Calculated properties

PET-OMAD-S (machine-learned potential) predicts that Cu2CdGeS2Se2 in Fmm2 has a volume of 20.9 Å³/atom.
EAM (force field) gives Ni4Au in C2/m a volume of 12.4 Å³/atom.
DFT-PBEsol gives NiPdAg2O4 in P2/m ((001)-plane biaxial strain: +1%) a volume of 12.5 Å³/atom.
DFT-HSE06 predicts that La2NiGe3 in Pmm2 has a volume of 22.1 Å³/atom.